DFT results

- substitutional F at the O site in a-InGaZnO with In:Ga:Zn = 2:1:3, relative to half a molecule each of F2 and O2, electron chemical potential at the CBM, O site with original nearest neighbours Zn at 1.85, 2.10 Å and In at 2.15 Å: HISS (remark: a learned potential made the glass; not checked against measurements; one site in one model) defect formation energy, q = +1 -1.79 eV
- uncovered (100) face of Si0.5Ge0.5, reconstructed into asymmetric dimers with primitive (2×2) periodicity, surface Ge atom (bonded to Si and 3 Ge; 1.5 Å below the surface's top heavy atom; one of 3 alike): r2SCAN ΔSCF on r2SCAN+rVV10 geometries (remark: one random arrangement of the alloy; a 3p hole stands in for the 3d one) Ge 3d5/2 ionization potential (IP, relative to vacuum, aligned to one experimental line) 33.81 eV, Ge 3d5/2 core-level shift with respect to the substrate line -0.11 eV, initial-state contribution to the substrate-referenced germanium 3d5/2 binding-energy shift -0.04 eV, final-state term of ΔEB(Ge 3d5/2) relative to the substrate peak -0.07 eV
- alpha-gallium nitride, Ga interstitial (Ga_i), lowest-energy configuration for each charge state: DFT-HSE06 (remark: not checked against measurements) Ω_rel for q = +1 with EF at the valence-band maximum 19.6 Å3, ΔV_rel (q = +1, EF = EC) 25.7 Å3, gradient of formation energy against tensile biaxial strain, (001) plane, charge +1, p-type limit (EF at VBM) -179 meV/%, strain derivative of the defect formation energy for uniaxial stress along [100] (tensile strain positive), charge state +1, EF at the VBM, minimum over defect orientations -109 meV/%, formation energy change per unit tensile strain under [100] uniaxial stress, highest value over orientations, q = +1, EF at the valence band maximum -36 meV/%
- C out-diffusion at the Rh(111) surface, initial state: most stable subsurface site down to 2.15 Å, final state: most stable surface site, 1.8 C atoms nm⁻²: RPBE on rescaled rev-vdW-DF2 geometries overall energy barrier without zero-point correction 0.71 eV
- P_S point defect in suspended monolayer 1T-SnS2: r2SCAN+rVV10 with spin–orbit coupling (remark: one charge is never the lowest in HSE06 (negative U); such values missed their lab check) ε(+1/0) − Ev 0.81 eV, Ec − ε(+1/0) 1.15 eV, ε(+1/0) − E_vac -6.30 eV, ε(0/-1) − Ev 1.02 eV, Ec − ε(0/-1) 0.94 eV, ε(0/-1) − E_vac -6.09 eV
- dissociative attachment process e + GaCl2(NSi2H6) → Cl⁻ + GaCl(NSi2H6) in the gas phase: PBE0-D3(BJ)//ωB97X-D3(BJ) (remark: not checked against measurements) thermochemical threshold at 0 K 0.69 eV
- amorphous oxide with a metal composition of In:Ga:Zn = 3:1:1, O atom (bonded to 2 In and 1 Ga; 3.55 Å from the defect) at interstitial H (charge -1; as H on metal; nearest metals In at 1.8 Å, In at 2.2 Å, Ga at 2.9 Å, In at 3.0 Å and Zn at 3.7 Å): DFT-r2SCAN (remark: not checked against measurements; a learned potential made the glass; usually not the lowest form at this charge; includes a lasting rearrangement of the glass; without the cell's charged background, about 0.2 eV higher per unit of positive charge; with the core hole its sign may differ) O 1s binding energy shift in the initial-state approximation, relative to the O mean in the pristine film 0.01 eV, O 1s BE shift (initial state only, same atom, defective minus pristine) -0.15 eV
- InAs:O (F-43m, N_O = 5.6×10²⁰ cm⁻³, 3.12% of As sites), periodically repeated neutral impurity, at the pure host's r2SCAN+rVV10 lattice constants, SOC not included: HSE06 on r2SCAN geometries (remark: not checked against measurements; its carriers are neither clearly free nor bound; the conduction band edge is ill-defined) change in energy on doping of the lowest level arising from the conduction band edge splitting -0.567 eV, spectral weight carried by the lowest level arising from the conduction-band-edge splitting 68 %, energy shift on doping of the second-lowest component of the split conduction band minimum 0.762 eV, spectral weight of the second-lowest CBM-derived level 25 %
- splitting of adsorbed H2 into 2 adsorbed hydrogen atoms on the ruthenium (0001) surface bearing 2.5 acetylacetonate groups per square nanometer, 1.59 nm² cell, acac: acetylacetonate: RPBE//rev-vdW-DF2 (remark: not checked against measurements) ΔE_rxn (species adsorbed separately) -0.60 eV
- Mo/W(110), single adatom at a close-packed step: r2SCAN+rVV10 (remark: the slab's magnetism may be an artefact) d(W)_min at the bottom of the step 2.42 angstrom, Bader atomic charge at the step foot -0.07 e, magnitude of the Hirshfeld spin moment at the step's foot 0.00 μB
- gaseous cod, name: 1,5-cyclooctadiene: r2SCAN-D4//ωB97X-D3(BJ) adiabatic ionisation potential (AIP) 8.24 eV
- vacuum-separated HfO2 (100) slab containing 6 cation planes and constructed from the non-centrosymmetric orthorhombic structure (space group Pca2_1), polarization along c, chlorine substituted for oxygen 2:1 on both surfaces, 1 O replaced per surface per 25 Å² cell: r2SCAN on r2SCAN+rVV10 geometries (remark: not checked against measurements) surface formation energy (mean of both faces, relative to the crystal and free HCl and H2O at 0 K) 1.19 J m-2, relative energy ΔE with the bulk m-phase (P21/c) and isolated HCl and H2O at 0 K as reference states 374.9 meV per cation, parent bulk phase energy with the monoclinic (P21/c) bulk set to zero 61.7 meV per cation, ΔE per O → 2 Cl exchange vs. the bare slab (HCl in, H2O out, negative if favorable) -0.804 eV, absolute value of the vacuum-level discontinuity across the film 0.00 eV
- alpha-quartz silica, Cu–B complex (Cu_i–B_Si), charge +1, C1 symmetry, local vibrational mode: the 2nd highest of 3, mostly of atoms other than the defect's B, in a phonon gap: DFT-r2SCAN fraction of the mode's kinetic energy localized on the defect's B atom 0.06
- amorphous InGaZnO4 of low density (5.24 g/cm³), O atom (bonded to 3 In and 1 Ga at 1.97 to 2.20 Å), defect-free, quenched sample 1: LAK on r2SCAN geometries (remark: such values missed their lab check; a learned potential made the glass) electric quadrupole coupling constant C_Q of the O-17 nucleus -3.04 MHz
- NiAl(001)/BaTiO3(001)/NiAl(001) capacitor (P4mm film, Ni-terminated electrodes) under short-circuit boundary conditions, 16 cation planes thick, ending in TiO2 below and BaO above, CsCl-type NiAl strained to fit the film, abrupt single-domain model, polarized toward the top interface, reached by spontaneous reversal from the opposite polarity: HSE06 band edges on the r2SCAN+rVV10 line-up (remark: this method missed its lab check; a band edge is near the Fermi level in r2SCAN+rVV10, so carriers may spill into the film) Schottky barrier for electrons ΦBn (P away from the contact) 0.69 eV, n-type Schottky barrier with polarisation pointing towards the interface 0.60 eV, hole injection barrier at the electrode from which the polarization points away 2.64 eV, hole Schottky barrier height with polarization pointing toward the interface 2.73 eV
- amorphous oxide with a metal composition of In:Ga:Zn = 2:1:1, O atom (bonded to 2 In and 1 Ga; 3.96 Å from the defect) at an O vacancy holding one H (charge +1; as H on metal; the missing O was bonded to 2 In and 1 Ga; nearest metals In at 2.1 Å, In at 2.4 Å, Zn at 2.6 Å, Ga at 2.7 Å and Zn at 3.1 Å): LAK on r2SCAN geometries (remark: such values missed their lab check; a learned potential made the glass) electric quadrupole coupling constant C_Q of the O-17 nucleus 4.68 MHz